First-principles data

Calculations on the reaction Hf(MeCp)2Me(OMe) → C14H19HfO* + H* (by C-H scission; Hf(MeCp)2Me(OMe) = methoxo(methyl)bis(methylcyclopentadienyl)hafnium) at a full inhibitor layer of butanethiol (bound by BuSH → C4H9S* + ½ H2; 6.1 per nm²), less one molecule per cell, on clean W(110) surface (1.48 nm² supercell, gas pressure 10 Pa) with transition-state theory on rev-vdW-DF2//r2SCAN+rVV10 (remark: not checked against measurements; an unconfirmed saddle; the reference layer relaxed to a lower form; with estimated vibrations) yield an Arrhenius activation energy of the surface reaction starting from the adsorbed state at 250 °C of 2.07 eV, a log10 k_fwd (k_fwd in s⁻¹, adsorbed reactant) at 250 °C of -9.3, a log10 kr (reverse reaction, kr in s⁻¹) at 250 °C of 8.8 and a log10 of the reaction probability at 250 °C of -23.0.
Calculations on the reaction Ru(C6H6)(chd·H)* + H2 → RuH(C6H6)* + chd·H2 on amorphous HfO2 with 6.7 OH per nm², carrying the product of O-H* + Ru(C6H6)(chd) → O-Ru(C6H6)(chd·H)* (1.19 nm² cell, gas at 10 Pa) with transition-state theory on rev-vdW-DF2//r2SCAN+rVV10 (remark: not checked against measurements; a lower path may exist; one patch of a glass that a learned potential made; other bonds change too) yield an Arrhenius activation energy of the surface reaction starting from the adsorbed state at 250 °C of 0.82 eV, a log10 k_fwd (k_fwd in s⁻¹, adsorbed reactant) at 250 °C of 3.3, a log10 kr (reverse reaction, kr in s⁻¹) at 250 °C of 10.3 and a log10 of the reaction probability at 250 °C of -9.1.
With transition-state theory on optB88-vdW//r2SCAN+rVV10, we obtain for the reaction [C3H4F3S]* + HfCl4 → Cl* + [C3H4F3S]HfCl3 at a full inhibitor layer of CF3C2H4SH (bound by CF3C2H4SH → C3H4SF3* + ½ H2; 5.7 per nm²), less one molecule per cell, on clean Ru(0001) surface (1.57 nm² supercell, gas pressure 10 Pa) (remark: not checked against measurements; from a constrained structure, not a true saddle; the products lie above the transition state; the reference layer relaxed to a lower form; the top may be a constrained point on the way into the layer; with estimated vibrations) an Arrhenius activation energy of the surface reaction starting from the adsorbed state at 250 °C of 0.63 eV, a log10 k_fwd (k_fwd in s⁻¹, adsorbed reactant) at 250 °C of 6.3 and a log10 of the reaction probability at 250 °C of -6.6.
With transition-state theory on optB88-vdW//r2SCAN+rVV10, we obtain for the reaction AlHMe2 → AlMe2* + H* (AlHMe2 = hydridodimethylaluminium) at a full inhibitor layer of butanethiol (bound by BuSH → C4H9S* + ½ H2; 6.1 per nm²), less one molecule per cell, on clean Cu(111) surface (1.48 nm² supercell, gas pressure 10 Pa) (remark: not checked against measurements; with estimated vibrations) an Arrhenius activation energy of the surface reaction starting from the adsorbed state at 250 °C of 0.31 eV, a log10 k_fwd (k_fwd in s⁻¹, adsorbed reactant) at 250 °C of 10.2, a log10 kr (reverse reaction, kr in s⁻¹) at 250 °C of 10.1 and a log10 of the reaction probability at 250 °C of 0.0.